Calculated properties

Task: estimate the mTASK result for RbAuSeS in Pmc21.
Answer: m_e* 0.77 mₑ

Q: What does DD-PBE0 give for SnCd2Zn2Te5 in R3m, no. 160?
A: The calculated electronic band gap is 1.22 eV.

Q: What does PBEsol give for Mo2CoP in Amm2, no. 38 (on the lattice of Ta2CoP) (remark: doubtful)?
A: The room-temperature resistivity is 126.1 uOhm cm.

Q: What does OFR2 give for Zn5S4Te in I-4, no. 82?
A: The m_e* is 0.16 mₑ.

Task: estimate the PBEsol result for CsIO3 in Pmn21, no. 31.
Answer: lowest optical phonon frequency at Γ (imaginary shown as negative) 45.53 1/cm

Task: estimate the r2SCAN+SOC result for MnHgSeTe in P3m1, no. 156 (remark: not the ground state).
Answer: electronic density of states near the Fermi level (within about 0.2 eV) 0.023 states/eV per atom, largest single-site spin moment (m_max) 4.466 μ_B and largest magnitude of the atomic orbital moment μ_L 0.016 μ_B

Task: estimate the HSE06 result for ScAuPtZn in F-43m, no. 216 (remark: without LO-TO splitting).
Answer: highest Γ-point phonon frequency 235 1/cm

Q: What does PET-MAD-S 1.6 (machine-learned potential) give for Pb3MgSe2Te2 in R3m, no. 160?
A: The elastic stiffness c44 is 29.40 GPa, the VRH Poisson's ratio is 0.294, the polycrystalline P-wave velocity is 3.107 km/s, the S-wave velocity of the polycrystalline material is 1.679 km/s and the Debye temperature from elastic constants is 179.5 K.